DFT results

| crystal | symmetry | system | theory | remark | result |
|---|---|---|---|---|---|
| Ba2Pt5Au5 | Pmmm | - | HSE06 | - | bulk modulus B 123 GPa |
| SnGe | R3m | neutral Ge vacancy (site 1 of 4), 32-atom cell | r2SCAN | - | average outward relaxation of the first-neighbor shell around the defect -0.204 angstrom; largest atomic shift in the host crystal 0.453 angstrom |
| Ti3Si | Pm-3n, No. 223 | Hf_Ti center, substitution level 1/24 | rVV10 | - | density of states within about 0.4 eV of the Fermi energy 1.416 states/eV per atom |
| Ga6Te4SeS | Cm, No. 8 | isolated sheet, layer number N = 1 | rVV10 | - | hole effective mass (harmonic mean over directions) 0.504 m₀ |
| NiRuTa2Si2 | R3m, No. 160 | - | PBEsol | - | minimum optical phonon frequency ω_min at the Γ point (imaginary modes negative) 106.5 1/cm |
| Al3InPd4La2 | C222, No. 21 | Fe_Al center (5-fold site), substitution level 1/9 | PBEsol | - | substitution energy E_sub 2.14 eV |
| Zr3HfN2 | Cmmm, No. 65 | neutral V_N center (site 1 of 3), 24-atom supercell, elemental reference states | SevenNet-l3i5 (machine-learned potential) | - | formation enthalpy 3.59 eV |
| CrTiSr2O6 | Fm-3m, No. 225 | neutral Li_i center, supercell of 40 atoms | PBEsol | - | largest atomic shift in the host crystal 0.325 angstrom |
| Zn3V2O8 | Cmce | Hg substituting for Zn (site 2 of 2), 1 in 6 | r2SCAN | - | substitution energy E_sub 3.28 eV |
| PbInRh3S2 | R-3m, No. 166 | neutral V_S center, 28-atom supercell, elemental reference states | HSE06 | doubtful: it includes the strain energy of another functional's geometry | formation enthalpy 2.94 eV |
| Ru2LaSi2N (100) surface | I4/mmm, No. 139 | 4.1 Å thick film | r2SCAN | - | WF 4.21 eV |
| Bi2Ca3Sr2O2 | P-4m2, No. 115 | - | SCAN | - | electron band mass 0.17 m₀ |